| formula | system | method | remark | result |
|---|---|---|---|---|
| the reaction Ru(CH3)Cp(CO)2* → RuCp(CO)2* + CH3* on Ru(0001) precovered with 10.1 O per nm² | 1.59 nm² cell | RPBE//rev-vdW-DF2 | the reactant is unbound in this method, so this means little; the top lies below the separated reactants or products | reaction barrier measured from the adsorbed reactant -0.02 eV |
| CH3CH2I(ads) → C2H5(ads) + I(ads) on Mo(110) at a CH2CHCHCH2 precoverage of 1.8 nm⁻² | A = 1.12 nm² | optB88-vdW//rev-vdW-DF2 | the same calculation in rev-vdW-DF2 missed its lab check on clean surfaces' barriers; the layer has a lower arrangement that the search missed; the saddle is mainly another motion than the bond's breaking; further bonds break past the saddle | reaction barrier measured from the adsorbed reactant 0.13 eV; reverse barrier referenced to the products adsorbed separately 2.12 eV; transition-state energy relative to that on the clean surface, both referenced to the gas phase 0.02 eV |
| reaction Rh(C2H4)2(acac)* → Rh(C2H4)2* + acac* on Rh(211) precovered with 7.3 CO per nm² | 1.78 nm² cell, acac: acetylacetonate | optB88-vdW//rev-vdW-DF2 | the same calculation in rev-vdW-DF2 missed its lab check on clean surfaces' barriers; the barrier may be far too high, as the path may not begin at the reactant's lowest pose; a lower path may have been missed | reaction barrier measured from the adsorbed reactant 0.88 eV; transition-state energy referenced to the vapour-phase reactant -0.95 eV |
| the reaction Ir(CH2CHCH2)3* → Ir(CH2CHCH2)2* + CH2CHCH2* on Ir(211) precovered with 2.2 CH2CHCH2 per nm² | 1.82 nm² cell | RPBE//rev-vdW-DF2 | the reactant is unbound in this method, so this means little; the top lies below the separated reactants or products | reaction barrier measured from the adsorbed reactant -0.03 eV |
| reaction Ru(tmm)(CO)3* → Ru(tmm)(CO)2* + CO* on Al-terminated RuAl(100) precovered with 6.2 CH3 per nm² | 1.61 nm² cell, tmm: trimethylenemethane | rev-vdW-DF2 | this method missed its lab check on clean surfaces' barriers; DFT didn't follow the whole path | reaction barrier measured from the adsorbed reactant 1.42 eV; transition-state energy referenced to the vapour-phase reactant 0.80 eV; transition-state energy relative to that on the clean surface, both referenced to the gas phase 1.97 eV |